DFT results

r2SCAN+U gives norrishite (K0.5Li0.5MnSi2O6) a ⟨μ_spin(Mn)⟩ including induced moments of 4 μB. DFT (r2SCAN) gives NbCoRh2 (P4/mmm) (remark: With all its spins parallel, the crystal lies 2.7 meV per spin above this order in r2SCAN, which is far more than in the model. So its spins don't follow the model, and none of these values can be relied on) a ⟨μ_spin(Co)⟩ including induced moments of 1.43 μB. r2SCAN+U predicts that tetragonal PbEuTe2 (P4/mmm) has a ⟨μ_spin(Eu)⟩ including induced moments of 6.98 μB. r2SCAN+U+rVV10 gives monoclinic CsBiFeCl6 (C2) a ⟨μ_spin(Fe)⟩ including induced moments of 4 μB. r2SCAN+U gives monoclinic K3Zn2FeF9 (C2/m) a ⟨μ_spin(Fe)⟩ including induced moments of 4 μB. DFT (r2SCAN) gives tetragonal VRh2Au2 (I4/mmm) a ⟨μ_spin(V)⟩ including induced moments of 0.84 μB. DFT (r2SCAN) predicts that orthorhombic AlIrO4 (Cmmm) has a ⟨μ_spin(Ir)⟩ including induced moments of 1.39 μB. DFT (r2SCAN) gives Ca2FeIr3Si4 (P-4m2) a ⟨μ_spin(Fe)⟩ including induced moments of 1.61 μB. r2SCAN+U gives triclinic Li2MnV(P2O7)2 (P1) a ⟨μ_spin(Mn)⟩ including induced moments of 4 μB and a ⟨μ_spin(V)⟩ including induced moments of 2 μB. r2SCAN+U predicts that orthorhombic CsEu(BH4)3 (P2_12_12) has a ⟨μ_spin(Eu)⟩ including induced moments of 7 μB. DFT (r2SCAN) predicts that monoclinic AgZnF4 (P2_1/c) has a ⟨μ_spin(Ag)⟩ including induced moments of 1 μB. DFT (r2SCAN) predicts that V6FeGa (Amm2) has a ⟨μ_spin(Fe)⟩ including induced moments of 1.82 μB. r2SCAN+U predicts that rhombohedral RbCoAsO4 (R-3) has a ⟨μ_spin(Co)⟩ including induced moments of 3 μB. DFT (r2SCAN) predicts that orthorhombic MnCoAs2 (Pnnm) has a ⟨μ_spin(Mn)⟩ including induced moments of 3.3 μB and a ⟨μ_spin(Co)⟩ including induced moments of 0.98 μB. r2SCAN+U gives monoclinic NaMnP2O7 (P2_1) a ⟨μ_spin(Mn)⟩ including induced moments of 4 μB. DFT (r2SCAN) predicts that PdAlF6 (P-1) has a ⟨μ_spin(Pd)⟩ including induced moments of 1 μB. DFT (r2SCAN) gives tetragonal Ti2CrIr2AuAl2 (P-4m2) a ⟨μ_spin(Cr)⟩ including induced moments of 1.09 μB. DFT (r2SCAN) predicts that Ca2CuIrO6 (C2/m) has a ⟨μ_spin(Cu)⟩ including induced moments of 0.84 μB and a ⟨μ_spin(Ir)⟩ including induced moments of 2.73 μB. DFT (r2SCAN) gives ScZrAu2Zn2 (P-3m1) a ⟨μ_spin(Zr)⟩ including induced moments of 0.84 μB. r2SCAN+U predicts that BaCoTe2O8 (C2/m) has a ⟨μ_spin(Co)⟩ including induced moments of 3 μB. DFT (r2SCAN) gives orthorhombic Sc5ZrIn2 (Pbam) a ⟨μ_spin(Zr)⟩ including induced moments of 1.08 μB. DFT (r2SCAN) predicts that orthorhombic V3Cr3Mn2 (Pmmm) (remark: may be wrong, to judge by measurements) has a ⟨μ_spin(Mn)⟩ including induced moments of 2.51 μB. r2SCAN+U gives (NH4)2NaVF6 (C2/m) a ⟨μ_spin(V)⟩ including induced moments of 2 μB. r2SCAN+rVV10 gives cubic Rb2AgGdCl6 (Fm-3m) a ⟨μ_spin(Gd)⟩ including induced moments of 7 μB.